DFT results

- GaAl<sub>4</sub>As<sub>5</sub> (R3m, rhombohedral), +0.5% (11-20) biaxial strain: DFT-PBEsol unit-cell edge length a 4.027 angstrom, lattice parameter c 49.40 angstrom, theoretical density 3.981 g/cm3, avg. NN distance r<sub>NN</sub> 2.461 angstrom, shortest As nearest-neighbour distance 2.460 angstrom, first-shell As bond distance (max.) 2.471 angstrom
- cubic ZrO<sub>2</sub>, pressure: 5 GPa: DFT-PBE static dielectric constant κ 41.2; vs lab value: ZrO2 (cubic, Fm-3m) at ambient pressure: static permittivity 27.2
- HgZn<sub>4</sub>S<sub>3</sub>Se<sub>2</sub> (R3m, rhombohedral): DFT (LDA) cell volume per atom 21.0 Å^3/atom
- Co<sub>3</sub>NiCu (R3m, rhombohedral), uniaxial strain ∥ [0001]: +1.6%: EAM (force field) cell volume per atom 11.3 Å^3/atom